Calculated properties

Crystal	System	Theory	Remark	Shortest bond length Co-C [Å]	Longest bond length Co-C [Å]	Bond length Co-Co [Å]	Bond length Co-Al (to the surface) [Å]	Height above the adsorbate-free surface's top heavy atom [Å]
pristine α-Al$_2$O$_3$(0001)	Co atom (bonded to 5 C and Co, and to Al of the surface) of intact adsorbed dicobalt hexacarbonyl tert-butylacetylene, surface coverage 0.73 nm⁻²	r2SCAN+rVV10	a bond of the surface opens	1.75	1.96	2.48	2.68	3.0